Calculated properties

[GGA-PBEsol] Ti3RuCoCu [I4/mmm, tetragonal], -0.75% biaxial strain in the (001) plane: magnetic moment = 0.08 μ_B/atom
[r²SCAN] weberite-type Na2NiCrF7, -1% biaxial strain in the (001) plane: maximum site-projected spin moment = 2.880 μ_B, strain energy = 1.446 meV per atom, mean in-plane normal stress in the tension-positive convention = -1.491 GPa
[PET-OMat-S (machine-learned potential)] Mg2Cd2ZnS5 [Imm2] (remark: without LO-TO splitting): ω_max(Γ) = 385 cm^-1
[r²SCAN] CuAlS2 [P42/m], on the lattice of CuAlSe2: hole effective mass (harmonic mean over directions) = 1.546 mₑ, Voigt–Reuss–Hill shear modulus = 6.57 GPa, VRH Young's modulus = 15.14 GPa, single-crystal elastic constant C11 = 12.59 GPa, single-crystal elastic constant C12 = -1.89 GPa; vs lab value: unstrained CuAlS2 (I-42d): hole mass = 1.1 m_e (single crystal, heavy holes, topmost valence band V1, from exciton translation mass 1.0-1.3, exciton reflectivity analysis)
[HSE06+D3] C4Cl3CoO4Pb [R3, rhombohedral], on the lattice of C4Cl3CoO4Ge: average electron effective mass = 2.44 mₑ
[HSE06+D3(BJ)] C10H4N2S2 [P-1, triclinic], at 4 GPa (remark: without LO-TO splitting): ω_max(Γ) = 3272 cm^-1
[GGA-PBEsol] W2Ru6SiGe3 [I4mm]: volume per atom = 13.6 Å³/atom
[SevenNet-0+D3(BJ) (machine-learned potential)] Ba3ZnSe4 [R-3c], +0.8% uniaxial strain along [0001]: strain energy = 0.309 meV per atom, axial stress under uniaxial loading (tensile positive) = 0.375 GPa
[r2SCAN+rVV10] LiFeHfSnO6 [R3, rhombohedral] (remark: not the ground state): magnetic moment = 0.50 μ_B/atom
[PBEsol+DMFT] InMnGaBr6 [P312, trigonal]: long-time d-shell moment in the paramagnet (maximum over sites) = 4.836 μ_B, largest instantaneous d-shell magnetic moment = 4.853 μ_B
[GGA-PBEsol] CoPt6In [P4/mmm], +1% biaxial strain in the (001) plane, other dimensions held (remark: not the ground state): mean nearest-neighbor separation = 2.731 Å, minimum distance from Pt to its nearest neighbors = 2.711 Å, largest Pt–ligand distance in the first coordination shell = 2.864 Å
[HSE] Mg2AuAlTe4 [I-42m, tetragonal]: calculated VBM–CBM gap = 2.06 eV
[r²SCAN] La2PdAuAg4 [P1]: lattice constant a = 5.396 Å, lattice parameter b = 5.397 Å, c lattice constant = 5.973 Å, ρ = 9.774 g/cc, mean nearest-neighbor separation = 2.896 Å
[optB88-vdW] HfRuGe [Pnma, orthorhombic], +1% biaxial strain in the (100) plane, other dimensions held: average DOS within approximately ±0.4 eV of the Fermi level = 0.433 states/eV per atom
[HSE06+D3(BJ)] CuNbS3 [P21/m, monoclinic] (remark: doubtful): calculated VBM–CBM gap = 0.38 eV
[r²SCAN] Ti5ZnGe2 [I4/mmm, tetragonal]: E_f = -0.28 eV atom⁻¹
[GGA-PBEsol] Ag2MgSiS4 [Pmn21, orthorhombic]: E_f = -0.67 eV atom⁻¹
[r²SCAN] B7NSb6 [I-4m2, tetragonal]: E_f = 0.54 eV atom⁻¹
[WC] NbMo3CN3 [P3m1, trigonal]: average DOS within approximately ±0.2 eV of the Fermi level = 0.344 states/eV per atom
[rVV10] NaTl2TaSe4 [I-42m, tetragonal] (remark: doubtful: it includes the strain energy of another functional's geometry): E_f = -0.69 eV atom⁻¹
[GGA-PBEsol] K2LaSbTe3S [Pm, monoclinic] (remark: doubtful): average electron effective mass = 0.23 mₑ
[r²SCAN] IrRh4 [I4/m, tetragonal]: bulk modulus B = 302 GPa
[GGA-PBEsol] MgCdSc3Ag [I4/mmm, tetragonal], -1% biaxial strain in the (110) plane: volume per atom = 20.7 Å³/atom
[PBEsol+SOC] RbFeGaF6 [P312, trigonal]: maximum site-projected spin moment = 3.649 μ_B, highest atom-resolved orbital moment mL in absolute value = 0.010 μ_B
[GGA-PBEsol] strontium trisulfide [Aea2, orthorhombic], -2.4% biaxial strain in the (001) plane: hole effective mass (harmonic mean over directions) = 0.661 mₑ, strain energy = 4.937 meV per atom, mean in-plane normal stress in the tension-positive convention = -1.352 GPa
[HSE06+D3] C10H8N2S2 [P21/c, monoclinic], at 1.5 GPa: calculated direct band gap = 3.842 eV
[HSE] TiRuAl3 [P3m1]: calculated VBM–CBM gap = 0.00 eV
[optB88-vdW] CuNb2Sb3 [P-4m2, tetragonal]: single-crystal elastic constant C33 = 209.1 GPa, single-crystal elastic constant C44 = 70.95 GPa, Poisson's ratio νH in the Hill approximation = 0.248, polycrystalline longitudinal elastic wave velocity vl = 5.024 km s⁻¹, aggregate shear-wave velocity VS = 2.908 km s⁻¹, θD from elastic constants = 350.8 K
[PET-OMat-S (machine-learned potential)] C15 PuPt2: polycrystalline longitudinal elastic wave velocity vl = 3.544 km s⁻¹, aggregate shear-wave velocity VS = 1.840 km s⁻¹, θD from elastic constants = 229.5 K
[MS1] CsAlTe2 [Immm, orthorhombic] (remark: doubtful: it includes the strain energy of another functional's geometry): E_f = -0.92 eV atom⁻¹
[TPSS] HgPb4Se5 [R-3m, rhombohedral] (remark: doubtful: it includes the strain energy of another functional's geometry): E_f = -0.49 eV atom⁻¹
[GGA-PBEsol] TiMoRuCo3 [R3m, rhombohedral]: average DOS within approximately ±0.2 eV of the Fermi level = 1.575 states/eV per atom